r²SCAN predicts that Zr2Ta4Ga3C3 (#15) has a resistivity times mean free path along worst axis of 43.1 ×10⁻¹⁶ Ω m².
r²SCAN gives Mg4Pt2Cu (#166) a resistivity times mean free path along worst axis of 16.3 ×10⁻¹⁶ Ω m².
r²SCAN gives Sc2Ni (#12) a resistivity times mean free path along worst axis of 40.0 ×10⁻¹⁶ Ω m² and a spin polarisation of current of 27 %.
r²SCAN predicts that Zr2Cu (#12) has a resistivity times mean free path along worst axis of 24.7 ×10⁻¹⁶ Ω m².
r²SCAN predicts that PtCu3Au4 (C2/m) has a resistivity times mean free path along worst axis of 13.1 ×10⁻¹⁶ Ω m².
r²SCAN predicts that Ti4Ta2Sn3C3 (C2/c) has a resistivity times mean free path along worst axis of 29.7 ×10⁻¹⁶ Ω m².
r²SCAN predicts that Sc8SiSe4S3 (R-3m) has a resistivity times mean free path along worst axis of 28.7 ×10⁻¹⁶ Ω m².
r²SCAN gives Ba4Zn2Al3 (C2/m) a resistivity times mean free path along worst axis of 52.1 ×10⁻¹⁶ Ω m².
r²SCAN gives Rh6In5Al (#65) a resistivity times mean free path along worst axis of 16.2 ×10⁻¹⁶ Ω m².
r²SCAN gives SrNi4P2 (#65) a resistivity times mean free path along worst axis of 18.2 ×10⁻¹⁶ Ω m².
r²SCAN predicts that Ni2Ru2Ir5 (#2) has a resistivity times mean free path along worst axis of 9.24 ×10⁻¹⁶ Ω m².
r²SCAN gives Sr2IrZn7 (#115) a resistivity times mean free path along worst axis of 33.1 ×10⁻¹⁶ Ω m².
r²SCAN gives PdAl2 (#62) a resistivity times mean free path along worst axis of 27.2 ×10⁻¹⁶ Ω m².
r²SCAN+rVV10 gives MgPtSe2 (#71) a resistivity times mean free path along worst axis of 553 ×10⁻¹⁶ Ω m².
r²SCAN gives Ta3Nb4In (#123) a resistivity times mean free path along worst axis of 9.28 ×10⁻¹⁶ Ω m².
r²SCAN gives Pd7Cu2Zn2 (#12) a resistivity times mean free path along worst axis of 19.8 ×10⁻¹⁶ Ω m².
r²SCAN gives Y3Ge3Si2 (#189) a resistivity times mean free path along worst axis of 21.2 ×10⁻¹⁶ Ω m².
r²SCAN predicts that HfCuSi (#129) has a resistivity times mean free path along worst axis of 13.7 ×10⁻¹⁶ Ω m².
r²SCAN predicts that SrPt2Ga2 (#139) has a resistivity times mean free path along worst axis of 22.6 ×10⁻¹⁶ Ω m².
r²SCAN predicts that Sc5Ga4Al (P4/mmm) has a resistivity times mean free path along worst axis of 27.2 ×10⁻¹⁶ Ω m².
r²SCAN predicts that La4RuSb (#11) has a resistivity times mean free path along worst axis of 44.8 ×10⁻¹⁶ Ω m² and a spin polarisation of current of 9 %.
r²SCAN predicts that Ba2YbCu3O7 (#47) has a resistivity times mean free path along worst axis of 785 ×10⁻¹⁶ Ω m².
r²SCAN gives Hf2FeZn (#123) a resistivity times mean free path along worst axis of 17.8 ×10⁻¹⁶ Ω m² and a spin polarisation of current of 49 %.
r²SCAN predicts that YSc2Ru2 (P4/mbm) has a resistivity times mean free path along worst axis of 22.9 ×10⁻¹⁶ Ω m².